When ScCF (space group C2/m) is calculated with r2SCAN+rVV10, the non-dispersion part of the exfoliation energy is 3.6 meV/Å².